- PdZrGe [P2_1/m], neutral Pd_{Zr} (next to 5 Ge, 6 Pd and 4 Zr), 36-atom supercell, referenced to the pure elements: r2SCAN defect formation energy 2.23 eV
- Ga3ZnPt4La2 [P-4m2], neutral V_{Pt} (site 3 of 3), 30-atom supercell: r2SCAN+SOC density of states within about 0.4 eV of the Fermi level 0.596 states/eV per atom
- cubic LiI, (110) surface, thickness t = 6.3 Å: r2SCAN surface energy 0.26 J/m²
- InGa7As2Sb6 [P1], neutral Ga vacancy (site 1 of 7), 32-atom cell, from the pure elements: r2SCAN (remark: doubtful) defect formation energy 2.57 eV
- La2CoPtO6 [P21/c], (010) surface, 11.6 Å film: optB88-vdW net moment 0.30 μB per atom
- Ga3Ni4Mg [R-3m], (10-10) surface, thickness t = 5.9 Å: SevenNet-l3i5 (machine-learned potential) surface energy 1.22 J/m²
- CsNa2CuS2 [I4/mmm], (100) surface, 9.9 Å film: PBEsol calculated smallest direct gap 1.497 eV
- Ga2Ru2YC [P4/mmm], Cu_{Ru}, 1-in-8 replacement: HSE06 substitution energy 1.91 eV
- Y2ZrRh3 [P-3m1]: HSE06 density of states within about 0.4 eV of the Fermi level 0.488 states/eV per atom
- Mn4TiSc [F-43m], Zr_{Sc}, 1-in-4 replacement: WC density of states within about 0.4 eV of the Fermi level 1.180 states/eV per atom, spin polarisation near the Fermi level 31.40 %, net spin moment of the cell 9.347 μB, largest spin moment on one atom 0.775 μB
- B2 RuTi, Sc_{Ru}, with 25% scandium: r2SCAN density of states within about 0.4 eV of the Fermi level 0.909 states/eV per atom
- MgHg2STeSe [Cm]: MACE-MPA-0 (machine-learned potential) transverse speed of sound in a polycrystal 1.405 km/s, elastic Debye temperature 150.8 K
- CuMnNiGeO6 [R3]: PET-OMat-S (machine-learned potential) (remark: not the ground state) energy of mixing from CuNi2GeO6 and CuMn2GeO6 in the R3 structure -59.59 meV/atom
- HfNb2Ga2 [P4/mbm], (100) surface, 17.5 Å film: HSE06 calculated band gap 0.00 eV
- SrTeO3 [P21/c], P substituting for O (site 3 of 3), 1 in 24: r2SCAN+rVV10 substitution energy 5.33 eV
- Ta2CSb2 [R-3m], two-dimensional crystal, 1L: r2SCAN+rVV10 (remark: doubtful) work function 4.55 eV
- CuS2C2O6F6 [P-1], sheet, 1 layer: rVV10 ionization potential 6.87 eV
- SnTi5 [Cmmm]: HSE06 (remark: doubtful: it includes the strain energy of another functional's geometry) energy of formation -0.20 eV per atom
- AuScMg [P-62m], Pt_{Au} (next to 3 Mg and 6 Sc), 1-in-9 replacement: HSE06 density of states within about 0.4 eV of the Fermi level 0.664 states/eV per atom
- tetragonal Heusler SnRh2Fe, (100) surface, thickness t = 4.1 Å: PBEsol net moment 1.00 μB per atom
- Bi2CaF8 [I4/mmm], (101) surface, thickness t = 10.0 Å: HSE06 calculated smallest direct gap 5.909 eV
- CuSc4Mg3 [P4/mmm], (110) surface, thickness t = 11.5 Å: mTASK work function 3.07 eV
- Zr3Rh2AuAl3 [P-62m]: r2SCAN+SOC density of states within about 0.2 eV of the Fermi level 0.322 states/eV per atom
- Ta2RuCoSi2 [R-3m], neutral Ru interstitial, 24-atom cell: HSE06 density of states within about 0.4 eV of the Fermi level 0.261 states/eV per atom